| crystal | system | method | remark | result |
|---|---|---|---|---|
| amorphous Ta2O5-La2O3-Al2O3 (molar ratio 77:12:11) | - | r²SCAN+rVV10 | a learned potential made the glass | Cahill–Pohl κ_min at 300 K 0.76 W/m·K; glass-limit thermal conductivity from Cahill's formula for T ≫ Θ_D 0.81 W/m·K; longitudinal wave velocity 4.04 km/s; transverse sound speed c_T 2.20 km/s |
| amorphous SnO2-ZnO-Al2O3 (molar ratio 62.2:34.2:3.6) | - | r²SCAN+rVV10 | a learned potential made the glass | material density 6.21 g/cc |
| amorphous Hf16.67O66.67Si16.67 | Co-on-Si substitution, mean value for the sites sampled | HSE06 | this method missed its lab check; a learned potential made the glass; only 1 of 6 sites gave a value | E_t − E_V, vertical transition 0 → +1 -0.41 eV; vertical transition level (0 → +1), depth below the conduction band minimum 6.33 eV |
| amorphous La0.64Si0.36O1.37N0.21 | - | HSE06 | a learned potential made the glass | theoretical gap with tail states 4.533 eV |
| amorphous Te41As37Sb22 | - | r²SCAN with HSE06's shift | a learned potential made the glass; this method failed a lab check: Tauc gap, between like materials | theoretical E_g (Tauc) 0.645 eV |
| amorphous Hf61Ta39 oxide | - | r²SCAN+rVV10 | a learned potential made the glass; this method failed its lab check; its conductivities tend to be low | thermal conductivity at 100 K from Allen-Feldman theory 0.390 W/m·K; thermal conductivity at 150 K from Allen-Feldman theory 0.532 W/m·K; thermal conductivity at 200 K from Allen-Feldman theory 0.643 W/m·K; thermal conductivity at 250 K from Allen-Feldman theory 0.725 W/m·K; thermal conductivity at 400 K from Allen-Feldman theory 0.866 W/m·K; thermal conductivity at 500 K from Allen-Feldman theory 0.911 W/m·K |
| Fe48B30Co22 glass | - | r2SCAN | a learned potential made the glass | material density 7.40 g/cc |
| amorphous Ge43Se37Si20 | - | r²SCAN+rVV10 | a learned potential made the glass; its conductivities tend to be high | Cahill–Pohl κ_min at 300 K 0.47 W/m·K; glass-limit thermal conductivity from Cahill's formula for T ≫ Θ_D 0.49 W/m·K; longitudinal wave velocity 3.54 km/s; transverse sound speed c_T 2.04 km/s |
| amorphous Al2O3-SrO-SiO2 (molar ratio 41.8:44:14.2) | - | r²SCAN+rVV10 | a learned potential made the glass | Born effective charge averaged over Al atoms 2.54 e; Born effective charge averaged over O atoms -1.83 e; Born effective charge averaged over Si atoms 2.98 e; Born effective charge averaged over Sr atoms 2.42 e |
| amorphous Si0.53B0.25Sr0.22O0.79N0.57 | - | r²SCAN+rVV10 | a learned potential made the glass | mean bond length ⟨d⟩ 1.984 Å; ΔE_form -2.149 eV/atom |
| amorphous Al0.49B0.39Si0.12O0.86N0.46 | - | r²SCAN+rVV10 | a learned potential made the glass | constant-volume specific heat (harmonic approximation, 100 K) 0.225 J/g·K; constant-volume specific heat (harmonic approximation, 150 K) 0.396 J/g·K; constant-volume specific heat (harmonic approximation, 200 K) 0.552 J/g·K; constant-volume specific heat (harmonic approximation, 250 K) 0.686 J/g·K; constant-volume specific heat (harmonic approximation, 300 K) 0.798 J/g·K; constant-volume specific heat (harmonic approximation, 400 K) 0.968 J/g·K |
| amorphous SrO-Al2O3-SiO2 (molar ratio 47.1:17.6:35.3) | - | r²SCAN+rVV10 | a learned potential made the glass | Cahill–Pohl κ_min at 300 K 0.90 W/m·K; glass-limit thermal conductivity from Cahill's formula for T ≫ Θ_D 1.0 W/m·K; longitudinal wave velocity 5.25 km/s; transverse sound speed c_T 2.76 km/s |